InTeS₂ in No. 166 by OFR2 => DOS near EF (about ±0.2 eV) 0.365 states/eV per atom, mean Fermi speed 5.081 10⁵ m/s